DFT results

Task: estimate the rVV10 result for B₂NSb in C2/m, #12 (remark: doubtful).
Answer: density of electronic states g(E) within roughly 0.2 eV on either side of the Fermi level 0.086 states/eV per atom